PBEsol run on CuPdV2 [P4/mmm] finished: ρ0λ averaged over transport directions = 7.505 10⁻¹⁶ Ω m², resistivity–mean free path product in the basal plane = 6.165 10⁻¹⁶ Ω m², ρλ along the c-axis = 13.27 10⁻¹⁶ Ω m², νH = 0.312, longitudinal sound speed in the polycrystalline material = 6.082 km s⁻¹, transverse elastic wave velocity in the polycrystal = 3.181 km s⁻¹
mBEEF run on Al5Cu [Pmmm] finished: volume per atom = 15 Å^3/atom